Relaxed structures from a DFT study of B on Si's site at the Si core of the 90° Shockley partial in SiC (F-43m)

They can include metastable forms and reference structures, such as a clean host or a free molecule. Learned potentials proposed many of the starting structures, and made any amorphous part.

The defect in the dipole's cell (BC288Si287, charge -1), relaxed in r2SCAN:
576
Lattice="15.0888 -15.1411 0.0158 16.9147 15.1411 -0.0209 0 0 12.3218" pbc="T T T"
C 12.054 -10.412 0.011
Si 13.838 -9.777 0.01
C 8.443 -7.877 0.018
C 13.823 -7.882 0.008
Si 15.609 -7.254 0.007
C 15.645 -5.363 0.007
C 20.928 -5.384 0.006
Si 22.701 -4.791 0.022
Si 6.607 -4.679 0.012
Si 17.432 -4.735 0.004
C 22.753 -2.903 0.025
C 27.846 -2.918 0.008
C 6.531 -2.791 0.005
C 12.194 -2.821 0.002
C 17.538 -2.845 0.002
Si 2.88 -2.192 0.009
Si 14.029 -2.196 0.004
C 2.625 -0.306 0.027
C 14.289 -0.313 0.004
Si 0.821 0.322 0.002
C 16.275 2.211 -0.001
C 27.269 2.159 0.006
Si 18.075 2.842 -0.005
Si 29.046 2.832 -0.006
Si 12.813 2.893 -0.002
C 18.152 4.734 0.001
C 23.549 4.685 0.029
C 12.864 4.761 0.006
Si 25.351 5.337 0.005
Si 14.624 5.375 0.003
Si 19.949 5.357 0.005
C 9.339 7.234 -0.004
C 14.635 7.254 0.006
C 19.967 7.255 0.003
Si 11.101 7.845 0.019
Si 16.399 7.888 0
Si 21.757 7.895 0.007
C 11.082 9.711 0.047
C 16.364 9.775 -0.004
C 21.734 9.795 -0.003
Si 12.827 10.352 0.006
Si 18.129 10.412 -0.007
C 18.033 12.3 -0.014
Si 14.472 12.907 -0.017
Si 10.904 0.496 0.134
Si 23.543 2.759 0.066
Si 24.524 -2.325 0.171
C 25.057 -0.5 0.607
Si 8.796 0.5 1.113
C 26.592 -0.494 1.316
C 9.409 -2.72 1.441
C 13.054 -12.934 1.547
Si 14.818 -12.295 1.55
C 14.739 -10.405 1.549
C 20.031 -10.37 1.528
Si 16.509 -9.773 1.547
C 11.13 -7.882 1.548
C 16.492 -7.885 1.546
C 21.777 -7.889 1.534
Si 18.263 -7.253 1.544
Si 23.547 -7.3 1.548
Si 12.93 -7.25 1.549
C 18.293 -5.37 1.544
C 7.551 -5.292 1.548
C 12.966 -5.35 1.549
Si 20.068 -4.756 1.546
Si 14.771 -4.728 1.548
Si 9.366 -4.645 1.504
C 20.15 -2.871 1.541
Si 16.693 -2.204 1.541
Si 11.332 -2.147 1.527
C 22.171 -0.382 1.49
C 16.932 -0.318 1.529
Si 18.757 0.31 1.5
Si 30.179 0.313 1.511
C 3.263 2.228 1.532
C 13.644 2.219 1.541
C 18.958 2.199 1.53
C 8.444 2.314 1.456
Si 15.419 2.848 1.541
Si 20.792 2.805 1.534
Si 4.989 2.898 1.508
Si 10.192 2.937 1.519
C 15.493 4.736 1.543
C 20.845 4.711 1.544
C 26.244 4.669 1.54
C 10.218 4.79 1.537
Si 6.701 5.388 1.498
Si 11.984 5.375 1.544
Si 17.272 5.368 1.541
C 17.29 7.26 1.541
Si 13.746 7.871 1.548
Si 19.071 7.894 1.541
C 13.714 9.749 1.549
C 19.042 9.789 1.536
Si 15.464 10.395 1.537
Si 20.824 10.437 1.535
C 15.372 12.281 1.524
Si 17.113 12.932 1.524
C 16.892 14.823 1.517
Si 11.132 -9.799 1.553
Si 7.545 -7.222 1.56
C 23.543 -5.449 1.559
Si 25.292 -4.842 1.625
C 3.829 -2.809 1.555
C 14.878 -2.835 1.55
Si 21.924 -2.274 1.554
Si 26.966 -2.33 1.555
Si 5.62 -2.134 1.563
C 5.36 -0.251 1.599
C 11.752 -0.299 1.59
Si 3.501 0.343 1.556
Si 13.491 0.327 1.56
Si 26.27 2.73 1.553
Si 22.653 5.333 1.568
C 11.988 7.241 1.557
C 22.667 7.256 1.55
C 25.264 -2.997 1.715
C 24.383 2.109 1.657
Si 23.919 0.232 1.87
C 9.078 -0.273 2.873
Si 8.601 -2.096 3.015
C 29.282 -0.335 3.012
Si 21.338 0.268 3.02
Si 27.405 0.266 2.964
Si 7.58 2.941 3.004
C 7.58 4.798 3.038
C 15.717 -12.926 3.089
Si 17.47 -12.289 3.091
C 12.051 -10.419 3.09
C 17.397 -10.403 3.086
Si 13.836 -9.781 3.088
Si 19.153 -9.765 3.079
C 8.442 -7.88 3.097
C 13.823 -7.885 3.088
C 19.133 -7.89 3.082
Si 15.609 -7.256 3.086
Si 20.898 -7.28 3.078
Si 10.236 -7.222 3.084
C 15.645 -5.365 3.086
C 20.905 -5.42 3.084
C 10.255 -5.295 3.071
Si 22.67 -4.85 3.092
Si 12.079 -4.698 3.089
Si 17.431 -4.736 3.084
Si 6.654 -4.629 3.094
C 22.677 -3.022 3.09
C 27.85 -2.903 3.103
C 12.163 -2.802 3.099
C 17.534 -2.848 3.082
C 6.646 -2.668 3.092
Si 2.874 -2.195 3.088
Si 14.019 -2.189 3.093
Si 19.324 -2.225 3.079
C 2.633 -0.305 3.084
C 14.289 -0.306 3.116
C 19.544 -0.336 3.058
Si 0.832 0.323 3.069
Si 10.848 0.346 3.085
Si 16.096 0.323 3.089
C 11.01 2.237 3.058
C 16.281 2.212 3.08
C 21.657 2.157 3.097
C 27.244 2.165 3.065
C 5.822 2.351 3.066
Si 18.082 2.841 3.075
Si 29.035 2.821 3.061
Si 12.782 2.852 3.076
C 12.845 4.734 3.084
C 18.157 4.735 3.079
C 23.545 4.684 3.129
Si 25.352 5.333 3.087
Si 9.342 5.393 3.071
Si 14.615 5.361 3.083
Si 19.955 5.36 3.083
C 9.339 7.249 3.082
C 14.629 7.244 3.086
C 19.976 7.265 3.081
Si 11.107 7.843 3.102
Si 16.395 7.883 3.081
Si 21.772 7.91 3.086
C 11.092 9.698 3.13
C 16.361 9.771 3.077
C 21.763 9.831 3.076
Si 12.827 10.357 3.095
Si 18.126 10.409 3.074
C 18.029 12.297 3.065
Si 14.468 12.917 3.056
Si 6.02 0.501 3.211
Si 23.532 2.76 3.186
Si 24.357 -2.35 3.268
C 23.844 -0.514 3.732
Si 8.109 0.512 4.248
C 22.304 -0.503 4.405
C 26.735 -0.38 4.548
C 8.436 2.323 4.544
C 13.04 -12.937 4.623
Si 14.813 -12.301 4.628
C 14.736 -10.409 4.629
C 20.03 -10.365 4.629
Si 11.15 -9.775 4.631
Si 16.508 -9.776 4.628
C 11.138 -7.867 4.625
C 16.489 -7.888 4.627
C 21.779 -7.882 4.619
Si 18.261 -7.258 4.623
Si 23.547 -7.288 4.637
Si 7.543 -7.225 4.638
Si 12.935 -7.244 4.627
C 18.288 -5.378 4.625
C 23.545 -5.431 4.645
C 7.549 -5.297 4.634
C 12.97 -5.349 4.625
Si 20.062 -4.771 4.623
Si 9.363 -4.653 4.625
Si 14.773 -4.728 4.626
C 20.136 -2.895 4.622
C 3.81 -2.83 4.625
C 14.882 -2.839 4.627
C 9.399 -2.729 4.62
Si 21.907 -2.331 4.612
Si 26.961 -2.273 4.633
Si 16.694 -2.205 4.623
Si 5.58 -2.141 4.63
C 16.933 -0.319 4.625
Si 3.427 0.334 4.648
Si 18.737 0.314 4.605
Si 30.159 0.31 4.571
C 3.256 2.228 4.622
C 13.63 2.221 4.622
C 18.946 2.205 4.619
Si 15.415 2.845 4.619
Si 20.772 2.82 4.622
Si 26.34 2.81 4.638
Si 4.983 2.906 4.62
Si 10.19 2.897 4.598
C 15.491 4.734 4.622
C 20.838 4.721 4.628
C 26.279 4.715 4.623
C 10.215 4.766 4.608
Si 22.646 5.344 4.65
Si 6.701 5.395 4.591
Si 11.981 5.367 4.626
Si 17.271 5.365 4.62
C 11.987 7.235 4.639
C 17.289 7.256 4.621
C 22.664 7.262 4.631
Si 13.747 7.866 4.628
Si 19.069 7.888 4.621
C 13.717 9.742 4.628
C 19.038 9.781 4.614
Si 15.464 10.397 4.616
Si 20.817 10.426 4.615
C 15.372 12.287 4.603
Si 17.115 12.933 4.603
C 16.897 14.826 4.585
Si 25.301 -4.829 4.684
C 25.279 -2.975 4.74
Si 11.288 -2.149 4.654
C 5.169 -0.282 4.683
C 11.557 -0.265 4.699
Si 13.419 0.34 4.652
C 24.557 2.143 4.742
Si 24.989 0.259 4.954
C 7.833 -0.276 5.961
Si 21.511 0.259 6.05
Si 8.321 -2.123 6.1
C 19.632 -0.339 6.104
C 29.363 -0.338 6.126
Si 27.57 0.264 6.082
C 21.689 2.158 6.139
C 5.874 2.256 6.143
Si 7.588 2.932 6.101
C 7.578 4.79 6.125
Si 9.343 5.382 6.148
C 18.034 12.301 6.147
Si 14.473 12.908 6.144
C 15.712 -12.926 6.172
Si 17.466 -12.288 6.175
C 12.054 -10.412 6.172
C 17.397 -10.399 6.169
Si 13.838 -9.777 6.171
Si 19.153 -9.749 6.165
C 8.442 -7.876 6.179
C 13.824 -7.881 6.168
C 19.138 -7.872 6.164
Si 15.609 -7.254 6.167
Si 20.909 -7.261 6.163
Si 10.239 -7.229 6.168
C 15.645 -5.363 6.167
C 20.929 -5.385 6.167
C 10.268 -5.315 6.157
Si 22.701 -4.791 6.184
Si 6.603 -4.685 6.175
Si 12.087 -4.707 6.166
Si 17.432 -4.735 6.165
C 22.754 -2.903 6.185
C 27.847 -2.917 6.169
C 6.528 -2.798 6.17
C 12.189 -2.818 6.167
C 17.538 -2.845 6.163
Si 2.881 -2.191 6.175
Si 14.025 -2.195 6.167
Si 19.336 -2.223 6.154
C 2.629 -0.305 6.2
C 14.278 -0.312 6.171
Si 0.823 0.322 6.169
Si 16.08 0.322 6.156
Si 6.06 0.36 6.185
C 16.272 2.211 6.161
C 27.269 2.159 6.167
C 11.063 2.343 6.155
Si 18.074 2.842 6.157
Si 23.543 2.759 6.227
Si 29.046 2.832 6.155
Si 12.814 2.894 6.163
C 18.151 4.734 6.163
C 23.548 4.685 6.19
C 12.864 4.762 6.167
Si 25.351 5.337 6.167
Si 14.625 5.375 6.165
Si 19.948 5.356 6.167
C 9.34 7.24 6.158
C 14.636 7.255 6.167
C 19.966 7.255 6.164
Si 11.103 7.848 6.181
Si 16.4 7.888 6.162
Si 21.756 7.893 6.169
C 11.082 9.713 6.208
C 16.364 9.775 6.157
C 21.732 9.793 6.159
Si 12.828 10.354 6.167
Si 18.13 10.412 6.155
Si 24.524 -2.325 6.332
Si 10.887 0.498 6.317
C 25.057 -0.5 6.768
Si 8.787 0.507 7.377
C 26.592 -0.493 7.477
C 9.402 -2.7 7.629
C 8.442 2.328 7.622
C 13.054 -12.934 7.708
Si 14.818 -12.295 7.712
C 14.739 -10.405 7.71
C 20.034 -10.373 7.692
Si 11.132 -9.799 7.713
Si 16.509 -9.773 7.709
C 11.13 -7.882 7.709
C 16.492 -7.885 7.707
C 21.777 -7.889 7.7
Si 18.264 -7.253 7.705
Si 23.547 -7.3 7.712
Si 7.546 -7.221 7.722
Si 12.93 -7.25 7.71
C 18.293 -5.37 7.705
C 23.543 -5.449 7.721
C 7.55 -5.289 7.712
C 12.966 -5.35 7.71
Si 20.068 -4.757 7.707
Si 14.771 -4.728 7.708
Si 9.364 -4.636 7.679
C 20.15 -2.871 7.701
C 3.829 -2.808 7.718
C 14.878 -2.836 7.71
Si 21.924 -2.275 7.715
Si 26.966 -2.33 7.716
Si 16.693 -2.205 7.702
Si 5.62 -2.13 7.739
Si 11.327 -2.142 7.697
C 22.171 -0.382 7.651
C 16.931 -0.318 7.689
Si 3.514 0.343 7.738
Si 13.475 0.327 7.731
Si 18.756 0.31 7.66
Si 30.178 0.313 7.672
C 3.267 2.228 7.696
C 13.639 2.218 7.705
C 18.958 2.199 7.69
Si 26.27 2.73 7.714
Si 15.416 2.847 7.704
Si 20.792 2.805 7.695
Si 4.995 2.893 7.687
Si 10.19 2.942 7.688
C 15.492 4.736 7.705
C 20.845 4.711 7.705
C 26.244 4.67 7.701
C 10.218 4.794 7.699
Si 22.653 5.333 7.729
Si 6.702 5.389 7.673
Si 11.984 5.377 7.707
Si 17.271 5.368 7.703
C 11.988 7.242 7.718
C 17.29 7.26 7.703
C 22.668 7.256 7.711
Si 13.746 7.871 7.709
Si 19.071 7.894 7.703
C 13.714 9.749 7.71
C 19.042 9.789 7.698
Si 15.464 10.395 7.698
Si 20.825 10.438 7.698
C 15.372 12.281 7.685
Si 17.113 12.932 7.685
C 16.89 14.822 7.68
Si 25.292 -4.841 7.787
C 11.728 -0.297 7.773
C 5.375 -0.246 7.8
C 24.383 2.109 7.818
C 25.264 -2.996 7.876
Si 23.92 0.232 8.031
Si 27.404 0.265 9.125
C 15.718 -12.926 9.25
C 17.396 -10.403 9.247
Si 13.836 -9.781 9.249
Si 19.154 -9.766 9.242
C 13.824 -7.886 9.248
C 19.132 -7.89 9.243
Si 15.609 -7.256 9.247
Si 20.897 -7.28 9.241
Si 10.236 -7.222 9.246
C 15.646 -5.366 9.246
C 20.904 -5.42 9.246
C 10.257 -5.296 9.234
Si 17.432 -4.736 9.245
C 17.535 -2.848 9.242
Si 19.324 -2.225 9.239
Si 8.586 -2.04 9.208
C 2.63 -0.306 9.248
C 19.545 -0.336 9.218
C 29.28 -0.336 9.172
C 8.98 -0.2 9.156
Si 0.832 0.323 9.231
Si 16.096 0.322 9.248
Si 21.339 0.268 9.18
C 11.005 2.235 9.221
C 16.281 2.211 9.24
C 27.244 2.165 9.226
C 5.831 2.342 9.234
Si 12.774 2.848 9.24
Si 18.082 2.84 9.235
Si 29.035 2.821 9.222
Si 7.591 2.911 9.198
C 12.842 4.732 9.245
C 18.157 4.735 9.24
C 7.582 4.786 9.205
Si 25.352 5.334 9.248
Si 9.337 5.387 9.237
Si 14.612 5.359 9.244
Si 19.955 5.36 9.244
C 9.338 7.247 9.244
C 14.627 7.243 9.247
C 19.976 7.265 9.242
Si 16.394 7.882 9.243
Si 21.772 7.911 9.247
C 16.36 9.77 9.238
C 21.763 9.831 9.238
Si 18.126 10.409 9.236
C 18.028 12.297 9.226
Si 14.467 12.916 9.217
Si 17.472 -12.289 9.253
C 12.051 -10.42 9.25
C 8.442 -7.879 9.258
Si 22.67 -4.85 9.254
Si 12.08 -4.698 9.25
Si 6.654 -4.623 9.258
C 22.677 -3.022 9.251
C 27.849 -2.904 9.264
C 12.165 -2.804 9.26
C 6.643 -2.67 9.26
Si 2.872 -2.194 9.251
Si 14.019 -2.19 9.254
C 14.29 -0.308 9.275
Si 10.794 0.348 9.278
C 21.657 2.157 9.258
Si 23.532 2.76 9.347
C 23.545 4.684 9.29
Si 11.105 7.841 9.264
C 11.091 9.696 9.291
Si 12.827 10.356 9.256
Si 24.357 -2.35 9.429
Si 6.142 0.505 9.438
C 23.844 -0.514 9.894
B 8.09 0.554 10.394
C 22.304 -0.503 10.566
C 26.734 -0.38 10.709
Si 30.158 0.31 10.732
C 8.418 2.206 10.694
C 16.893 14.825 10.745
C 13.04 -12.937 10.784
Si 14.813 -12.301 10.788
C 14.735 -10.409 10.79
C 20.03 -10.366 10.79
Si 11.15 -9.777 10.791
Si 16.507 -9.776 10.788
C 11.14 -7.869 10.785
C 16.489 -7.888 10.787
C 21.778 -7.886 10.781
Si 18.26 -7.258 10.783
Si 23.547 -7.291 10.798
Si 7.544 -7.223 10.799
Si 12.936 -7.245 10.787
C 12.972 -5.351 10.785
C 18.287 -5.377 10.786
C 23.545 -5.432 10.806
C 7.55 -5.296 10.795
Si 20.061 -4.77 10.784
Si 25.301 -4.83 10.845
Si 14.774 -4.728 10.786
Si 9.364 -4.647 10.784
C 20.136 -2.894 10.783
C 3.809 -2.829 10.785
C 14.885 -2.84 10.787
C 9.405 -2.729 10.776
Si 21.907 -2.331 10.773
Si 26.961 -2.273 10.794
Si 16.695 -2.205 10.783
Si 5.581 -2.133 10.79
Si 11.288 -2.148 10.812
C 5.178 -0.283 10.835
C 16.936 -0.319 10.783
Si 3.442 0.335 10.8
Si 13.42 0.337 10.808
Si 18.738 0.314 10.765
C 3.257 2.229 10.781
C 13.631 2.219 10.782
C 18.946 2.205 10.779
Si 15.415 2.844 10.779
Si 20.773 2.82 10.783
Si 26.34 2.81 10.799
Si 4.988 2.902 10.777
Si 10.152 2.861 10.756
C 10.204 4.746 10.77
C 15.49 4.733 10.783
C 20.839 4.721 10.789
C 26.279 4.714 10.784
Si 22.647 5.345 10.811
Si 6.703 5.388 10.751
Si 11.971 5.355 10.787
Si 17.271 5.364 10.781
C 11.983 7.227 10.8
C 17.289 7.255 10.782
C 22.664 7.262 10.792
Si 13.743 7.862 10.789
Si 19.069 7.889 10.782
C 13.715 9.739 10.789
C 19.038 9.781 10.775
Si 15.462 10.395 10.777
Si 20.818 10.428 10.776
C 15.371 12.286 10.764
Si 17.113 12.933 10.763
C 25.279 -2.976 10.901
C 11.569 -0.269 10.858
C 24.557 2.143 10.903
Si 24.989 0.259 11.115
C 7.852 -0.235 11.99
Si 8.318 -2.083 12.221
Si 21.511 0.259 12.211
Si 27.569 0.264 12.243
Si 7.594 2.898 12.228
C 15.711 -12.926 12.331
Si 17.464 -12.288 12.331
C 17.395 -10.398 12.329
Si 19.151 -9.747 12.321
C 19.137 -7.871 12.324
Si 20.908 -7.261 12.321
Si 10.241 -7.232 12.326
C 10.271 -5.323 12.312
Si 12.089 -4.71 12.324
Si 19.336 -2.222 12.315
C 19.632 -0.339 12.265
C 29.363 -0.339 12.287
Si 16.086 0.322 12.314
Si 6.097 0.36 12.303
C 21.689 2.158 12.3
C 5.87 2.254 12.302
C 11.067 2.34 12.312
C 7.58 4.771 12.28
Si 9.339 5.373 12.305
